formula  case  functional  remark  Fermi level above the amorphous Si3N4 VBM at which charge states +1 and 0 have equal formation energy [eV]  Fermi level above the amorphous Si3N4 VBM at which charge states 0 and -1 have equal formation energy [eV]
V_N near the interface of SiO2 and Si3N4, with SiO2 on top  5.0 Å into the amorphous Si3N4 from interface 2, at a site bonded to 3 Si  HISS  one site in one model; a metastable level in HSE06; the same calculation in HSE06 missed its lab check  2.52  1.44